Simulation summary

perovskite BaTiO3 with 2 Ta for Ti and 1 Ba vacancy in 8 formula units, lowest arrangement found, stress-free, space group Cm | r2SCAN+rVV10 (remark: not checked against measurements) | CN_eff(Ta): 5.9 | maximum displacement of tantalum atoms from their ideal sites: 0.08 Å | average Ti–ligand bond length: 1.947 Å | min. Ti bond length: 1.817 Å | CN_eff(Ti): 5.1 | maximum displacement of titanium atoms from their ideal sites: 0.27 Å
Hf0.5Zr0.5O2 in the antipolar Pbca structure, dual-substituted on the cation sublattice with 12.5% Ga and 12.5% Ta, relaxed lattice parameters and positions (zero stress), one Hf12Zr12Ga4Ta4O64 SQS, no configurational averaging | r2SCAN+rVV10 | CN_eff(Ta): 6.7 | mean bond distance of Ta to its bonded neighbours: 2.045 Å | CN_eff(O): 3.4 | mean bond distance of O to its bonded neighbours: 2.109 Å
(Gd, Ta) co-doped monoclinic Hf0.5Zr0.5O2 (P21/c) with 3.12% Gd and 3.12% Ta on the cation sites, relaxed lattice parameters and positions (zero stress), one Hf15Zr15GdTaO64 SQS, no configurational averaging | r2SCAN+rVV10 | CN_eff(Ta): 6.6 | mean bond distance of Ta to its bonded neighbours: 2.046 Å | CN_eff(O): 3.4 | mean bond distance of O to its bonded neighbours: 2.134 Å
Hf0.5Zr0.5O2 in the antipolar Pbca structure, dual-substituted on the cation sublattice with 3.12% Ga and 3.12% Ta, relaxed lattice parameters and positions (zero stress), one Hf15Zr15GaTaO64 SQS, no configurational averaging | r2SCAN+rVV10 | CN_eff(Ta): 6.7 | mean bond distance of Ta to its bonded neighbours: 2.048 Å | CN_eff(O): 3.4 | mean bond distance of O to its bonded neighbours: 2.131 Å
(In, Ta) co-doped monoclinic Hf0.5Zr0.5O2 (P21/c) with 6.25% In and 6.25% Ta on the cation sites, relaxed lattice parameters and positions (zero stress), one Hf14Zr14In2Ta2O64 SQS, no configurational averaging | r2SCAN+rVV10 | CN_eff(Ta): 6.6 | mean bond distance of Ta to its bonded neighbours: 2.045 Å | CN_eff(O): 3.4 | mean bond distance of O to its bonded neighbours: 2.129 Å
Y/Ta co-substituted Pca2₁ Hf0.5Zr0.5O2 (Y on 6.25% of cation sites, Ta on 6.25% of cation sites), (001) epitaxial film, -2% biaxial strain, alloy modeled by one Hf14Zr14Y2Ta2O64 SQS | r2SCAN+rVV10 | CN_eff(Ta): 6.7 | mean bond distance of Ta to its bonded neighbours: 2.035 Å | CN_eff(O): 3.4 | mean bond distance of O to its bonded neighbours: 2.119 Å
Ga/Ta co-doped tetragonal Hf0.5Zr0.5O2 (P42/nmc) with 6.25% Ga and 6.25% Ta on the cation sites, relaxed lattice parameters and positions (zero stress), one Hf14Zr14Ga2Ta2O64 SQS, no configurational averaging | r2SCAN+rVV10 (remark: the tetragonal cell is distorted, and is tetragonal only on average) | CN_eff(Ta): 6.1 | mean bond distance of Ta to its bonded neighbours: 2.021 Å | CN_eff(O): 3.1 | mean bond distance of O to its bonded neighbours: 2.103 Å
Ba/Ta co-substituted Pca2₁ ZrO2 (Ba on 3.12% of cation sites, Ta on 6.25% of cation sites), relaxed lattice parameters and positions (zero stress), one Zr29Ta2BaO64 SQS, no configurational averaging | r2SCAN+rVV10 | CN_eff(Ta): 6.7 | mean bond distance of Ta to its bonded neighbours: 2.050 Å | CN_eff(Zr): 6.7 | mean bond distance of Zr to its bonded neighbours: 2.146 Å | CN_eff(Ba): 7.0 | mean bond distance of Ba to its bonded neighbours: 2.497 Å
antipolar orthorhombic (Pbca) Hf0.5Zr0.5O2 with In on 12.5% of the cation sites and Ta on 12.5% of the cation sites, stress-free, one quasi-random Hf12Zr12In4Ta4O64 cell | r2SCAN+rVV10 | CN_eff(Ta): 6.7 | mean bond distance of Ta to its bonded neighbours: 2.047 Å | CN_eff(O): 3.4 | mean bond distance of O to its bonded neighbours: 2.129 Å
gallium- and tantalum-doped TiO2 anatase (4 Ga and 4 Ta in place of titanium in 8 formula units), stress-free P2/c cell, most stable atomic arrangement found | r2SCAN+rVV10 (remark: not checked against measurements) | CN_eff(Ta): 5.9 | maximum displacement of tantalum atoms from their ideal sites: 0.06 Å | maximum displacement of oxygen atoms from their ideal sites: 0.05 Å
ZrO2 in the antipolar Pbca structure, dual-substituted on the cation sublattice with 3.12% Ca and 6.25% Ta, relaxed lattice parameters and positions (zero stress), one Zr29Ta2CaO64 SQS, no configurational averaging | r2SCAN+rVV10 | CN_eff(Ta): 6.7 | mean bond distance of Ta to its bonded neighbours: 2.050 Å | CN_eff(Zr): 6.8 | mean bond distance of Zr to its bonded neighbours: 2.148 Å | CN_eff(Ca): 6.9 | mean bond distance of Ca to its bonded neighbours: 2.305 Å
Al/Ta co-doped tetragonal Hf0.5Zr0.5O2 (P42/nmc) with 6.25% Al and 6.25% Ta on the cation sites, relaxed lattice parameters and positions (zero stress), one Hf14Zr14Al2Ta2O64 SQS, no configurational averaging | r2SCAN+rVV10 (remark: the tetragonal cell is distorted, and is tetragonal only on average) | CN_eff(Ta): 5.9 | mean bond distance of Ta to its bonded neighbours: 2.006 Å | CN_eff(O): 3.0 | mean bond distance of O to its bonded neighbours: 2.090 Å
tetragonal (P42/nmc) Hf0.5Zr0.5O2 with Gd on 6.25% of the cation sites and Ta on 6.25% of the cation sites, stress-free, one quasi-random Hf14Zr14Gd2Ta2O64 cell | r2SCAN+rVV10 | CN_eff(Ta): 4.8 | mean bond distance of Ta to its bonded neighbours: 1.954 Å | CN_eff(O): 3.2 | mean bond distance of O to its bonded neighbours: 2.138 Å
Ta,N-codoped monoclinic ZrO2 (P21/c) with Ta on 6.25% of cation sites and N on 3.12% of anion sites, relaxed lattice parameters and positions (zero stress), one Zr30Ta2O62N2 SQS, no configurational averaging | r2SCAN+rVV10 | CN_eff(Ta): 6.4 | mean bond distance of Ta to its bonded neighbours: 2.059 Å | CN_eff(Zr): 6.7 | mean bond distance of Zr to its bonded neighbours: 2.143 Å | CN_eff(O): 3.4 | mean bond distance of O to its bonded neighbours: 2.138 Å